Calculated properties

Compound  Method  Ti-F distance (reacting bond in the first reactant) [Å]  Ti-F Mayer bond order (reacting bond in the first reactant)  Hirshfeld charge on the Ti in the first reactant [e]  Al-H distance (reacting bond in the second reactant) [Å]  Al-H Mayer bond order (reacting bond in the second reactant)  Hirshfeld charge on the Al in the second reactant [e]
the gas-phase ligand exchange TiH2F2 + AlH3 → TiH3F + AlH2F  ωB97X-D3(BJ)  1.74  0.98  0.68  1.59  0.95  0.49